Calculated properties

compound	case	functional	remark	mean effective coordination number (ECoN) of Sm	mean samarium bond length ⟨d⟩ [Å]	mean Sm Bader charge [e]	minimum Sm–Sm separation [Å]	nearest oxygen vacancy–samarium distance [Å]	mean bond-vector change far from the dopant atoms [Å]
t-Hf0.5Zr0.5O2 (101) slab in vacuum (P42/nmc, 6 cation layers)	hkl for a, b, c = 3.6, 3.6, 5.2 Å, Hf and Zr on alternating planes, no adsorbates, 2 Sm_Hf and 1 V_O in each 45 Å² surface cell, dopants in cation layer 1	r2SCAN+rVV10	not checked against measurements; the doped film is only metastable	6.6	2.380	2.16	3.54	4.08	0.02